DFT results

Meep, on r2SCAN+rVV10 with the gap of HSE06 predicts that tetragonal Mg4Te3Br2 (space group I-4m2, No. 119) has a wire-grid polarisation extinction ratio for 193 nm light of 26.1 dB and a TM transmittance of the wire-grid polarizer at 193 nm of 28 %.
Meep, on r2SCAN with the gap of HSE06 predicts that tetragonal CaSb2O4 (space group P42/mbc, No. 135) has a wire-grid polarisation extinction ratio for 193 nm light of 21.4 dB and a TM transmittance of the wire-grid polarizer at 193 nm of 35 %.
Meep, on r2SCAN with the gap of HSE06 predicts that orthorhombic LuBiCl6 (space group Amm2, No. 38) has a wire-grid polarisation extinction ratio for 193 nm light of 26.9 dB and a TM transmittance of the wire-grid polarizer at 193 nm of 28 %.
Meep, on r2SCAN+U with the gap of HSE06 predicts that monoclinic CuNbO3 (space group C2/m, No. 12) has a wire-grid polarisation extinction ratio for 193 nm light of 34.2 dB and a TM transmittance of the wire-grid polarizer at 193 nm of 28 %.
Meep, on r2SCAN with the gap of HSE06 gives beta-manganese sulfide (space group F-43m, No. 216) a wire-grid polarisation extinction ratio for 193 nm light of 18.9 dB and a TM transmittance of the wire-grid polarizer at 193 nm of 38 %.
Meep, on r2SCAN+rVV10 predicts that monoclinic Hg3As4O8 (space group P21/c, No. 14) (gap: own, wavelength: 193, period: 100, width: 30, height: 150) has a wire-grid polarisation extinction ratio for 193 nm light of 26.8 dB and a TM transmittance of the wire-grid polarizer at 193 nm of 30 %.
Meep, on r2SCAN+U with the gap of HSE06 gives pyroxmangite (MnSiO3) (space group P-1) a wire-grid polarisation extinction ratio for 193 nm light of 3.1 dB and a TM transmittance of the wire-grid polarizer at 193 nm of 79 %.
Meep, on r2SCAN with the gap of HSE06 predicts that orthorhombic BaCuInS3 (space group Cmcm, No. 63) has a wire-grid polarisation extinction ratio for 193 nm light of 32.9 dB and a TM transmittance of the wire-grid polarizer at 193 nm of 24 %.